{"compound": "ZrSeTe", "space_group": "P3m1", "system": "two-dimensional (2D) nanosheet, 3 layers", "method": "r2SCAN+D3(BJ)", "electron work function [eV]": 4.98}
{"compound": "YBr", "space_group": "P-3m1", "system": "La dopant on an Y site (La_Y), 12.5% La", "method": "r2SCAN+D3(BJ)", "remark": "doubtful: the cells may differ in a second way, such as a distortion that only some of them made, so their differences needn't come from the stated change", "D(E) averaged from about 0.4 eV below to about 0.4 eV above EF [states/eV per atom]": 0.799}